DFT results

Sn₃SiS₈, V_S⁰ (site 3 of 3) in a sheet, supercell of 24 atoms
functional: rev-vdW-DF2
remark: doubtful
ionization potential: 6.08 eV

CsCl-type CuY
functional: MS2
density of electronic states g(E) within roughly 0.4 eV on either side of the Fermi level: 0.661 states/eV per atom

orthorhombic AgCa₂Ge (010) (Amm2, No. 38), thickness t = 5.8 Å
functional: GGA-PBE
WF: 3.04 eV

cubic KF (001) (Fm3̄m, No. 225), thickness t = 16.3 Å
functional: GGA-PBEsol
ionization potential: 5.80 eV
measured: KF (Fm-3m): ionisation energy 10.44 eV (photoelectric threshold)

orthorhombic GeSnO₄ (010) (Cmmm, No. 65), thickness t = 10.0 Å
functional: vdW-DF
ionization potential: 7.20 eV

W5Re2 (C2/m), (110) surface, 8.6 Å film
functional: GGA-PBEsol
nearest-neighbor distance averaged over all atoms: 2.603 Å
extent of the slab's atomic coordinates along the surface normal: 7.687 Å
minimum distance between any two atoms: 2.521 Å

monoclinic SrSO₃ (010) (P2₁/m, No. 11), thickness t = 15.7 Å
functional: GGA-PBEsol
ionization potential: 5.86 eV

tetragonal Zn₅Se₄Te (100) (I4̄m2, No. 119), thickness t = 4.1 Å
functional: GGA-PBEsol
nearest-neighbor distance averaged over all atoms: 2.384 Å
extent of the slab's atomic coordinates along the surface normal: 2.943 Å
minimum distance between any two atoms: 2.357 Å

monoclinic GeSiC (C2/m, No. 12), Ga_Si, 8.33% Ga doping
functional: GFN1-xTB (tight binding)
density of electronic states g(E) within roughly 0.4 eV on either side of the Fermi level: 0.126 states/eV per atom

hexagonal Re (P6₃/mmc, No. 194), V_Re⁰ (site 2 of 2), 36-site supercell, all Δμ = 0 relative to the elemental phases
functional: GGA-PBE
E_form: 3.56 eV

tetragonal GeSi₂C₂Sn (I4̄m2, No. 119)
functional: r2SCAN+rVV10
remark: doubtful: it includes the strain energy of another functional's geometry
formation energy per atom: 0.42 eV per atom

TiCrC2 (R-3m), (11-20) surface, 8.8 Å film
functional: GGA-PBE
remark: doubtful: it includes the strain energy of another functional's geometry
surface energy σ: 2.69 J/m2

wurtzite HgTe (P63mc), (10-10) surface, 16.0 Å film
functional: GGA-PBEsol
ionization potential: 4.85 eV
measured: HgTe (F-43m): ionisation energy 5.5 eV (photoelectric threshold)

monoclinic MoW₂Si₆ (100) (C2/m, No. 12), thickness t = 5.9 Å
functional: GGA-PBE
WF: 4.86 eV

MgZnI4 (P2/m), sheet, 2 layers
functional: r2SCAN+D3(BJ)
nearest-neighbor distance averaged over all atoms: 2.866 Å
thickness t measured between outermost atomic centres: 10.15 Å
mean interlayer d-spacing: 6.825 Å

monoclinic PdTiSi₂ (P2₁/m, No. 11)
functional: BLYP
density of electronic states g(E) within roughly 0.2 eV on either side of the Fermi level: 0.331 states/eV per atom

PbGe (F-43m), (110) surface, 6.8 Å film
functional: MACE-MPA-0 (machine-learned potential)
surface energy σ: 0.43 J/m2

tetragonal ZrSiO₄ (I4̄m2, No. 119)
functional: GGA-PBEsol
lattice constant a: 3.718 Å
cell parameter along the c axis: 9.886 Å
ρ: 4.455 g/cm^3
nearest-neighbor distance averaged over all atoms: 1.831 Å
minimum distance between any two atoms: 1.742 Å
measured: ZrSiO4 (phase not stated): density 4.6 g/cm³ (293 K)

orthorhombic PtRhO₄ (010) (Cmmm, No. 65), thickness t = 9.6 Å
functional: GGA-PBEsol
nearest-neighbor distance averaged over all atoms: 1.956 Å
extent of the slab's atomic coordinates along the surface normal: 8.849 Å
minimum distance between any two atoms: 1.903 Å

orthorhombic CdZnBe₂Se₃Te (Pmm2, No. 25)
functional: GGA-PBE
isotropic shear modulus μ (Hill approximation): 29.15 GPa
isotropic Young's modulus in the Voigt–Reuss–Hill (VRH) scheme: 74.72 GPa
highest Γ-point phonon frequency of the simulation cell: 473.3 cm⁻¹
ΔE_mix vs. Pmm2 Be₂Cd₂Se₃Te and Pmm2 Be₂Zn₂Se₃Te: 9.163 meV per atom
ν_VRH: 0.281
polycrystalline longitudinal elastic wave velocity vl: 4.352 km s⁻¹

ZrSi, (010)-oriented film, slab thickness of about 8 Å
functional: rSCAN
density of electronic states g(E) within roughly 0.2 eV on either side of the Fermi level: 0.427 states/eV per atom

orthorhombic Ta₂O₅ (Pmmn, No. 59)
functional: GGA-PBE
lattice constant a: 3.870 Å
b-axis length: 13.13 Å
cell parameter along the c axis: 3.905 Å
ρ: 7.398 g/cm^3
nearest-neighbor distance averaged over all atoms: 1.923 Å
minimum distance between any two atoms: 1.884 Å
measured: Ta2O5 (phase not stated): density 8.2 g/cm³ (given as specific gravity)

cubic double perovskite WMgBa₂O₆, Hᵢ⁰, supercell of 30 atoms
functional: BLYP
calculated widest DOS gap near the Fermi level EF: 2.668 eV
calculated gap between the highest occupied and lowest unoccupied levels: 0.000 eV

orthorhombic AlBN₂ (010) (Pmc2₁, No. 26), thickness t = 10.1 Å
functional: HSE
calculated band gap: 3.32 eV